Formula & Symmetry & Functional & Computed E_g^dir [eV] & Computed E_g (with SOC) [eV] \\
\hline
Cs3AgP2O8 & C2/m & hybrid DFT (HSE06) & 1.95 & 1.88 \\